DFT results

According to r²SCAN, In6CPN (P-1) has a crystallographic density Dx of 7.032 g/cm³, a mean nearest-neighbour (NN) spacing of 2.395 Å, a cell parameter a of 6.291 Å, a b-axis length of 7.268 Å, a lattice parameter c of 8.071 Å and an average distance between N and its 6 nearest neighbours of 2.450 Å.

According to r²SCAN, Zr2AlN (C2/m) has a crystallographic density Dx of 5.650 g/cm³, a mean nearest-neighbour (NN) spacing of 2.447 Å and an average distance between Al and its 12 nearest neighbours of 3.113 Å.